DFT results

formula; space group; case; method; remark; result
LaPtSbO6; P312; (11-20) surface, film 10.5 angstroms in thickness; r2SCAN; -; calculated smallest direct gap 1.073 eV
Pd6SnTe2; I4mm; (100) surface, film 8.0 angstroms in thickness; PBEsol; -; calculated band gap 0.00 eV
YPt5As; P4/mmm; neutral Pt-on-As antisite, 28-atom cell; PBEsol; -; density of states within about 0.4 eV of the Fermi level 0.411 states/eV per atom
HfTi3C2N2; Pmmm; neutral Ti vacancy (next to 2 C and 4 N), 32-site supercell, all Δμ = 0 relative to the elemental phases; r2SCAN; -; defect formation energy 4.89 eV
Nb4GaGe; P4/mcc; -; PBEsol; without LO-TO splitting; top optical phonon 312 cm-1
InGa3N2As2; P3m1; -; r2SCAN; -; "lattice constant a 3.650 Å; lattice constant c 12.31 Å"
Ag2HgSnS3Te; Cm; (010) surface, film 12.3 angstroms in thickness; BEEF-vdW; -; ionization energy 6.10 eV
LaPdSi; P63/mmc; (11-20) surface, film 4.2 angstroms in thickness; r2SCAN; -; work function 3.60 eV